Computed values

compound; space group; theory; remark; highest optical phonon frequency at Γ [cm-1]
ZrVP; P-62m; MACE-MPA-0 (machine-learned potential); without LO-TO splitting; 413
CoGeN2; P63/mmc; vdW-DF2; without LO-TO splitting; 592
hexagonal Al5CuTi4; P-6m2; HSE06; without LO-TO splitting; 345
orthorhombic Al3CuTi2; Cmmm; EAM (force field); "doubtful: it relaxed to a cell whose proportions differ from the given one's by over 8%; without LO-TO splitting"; 298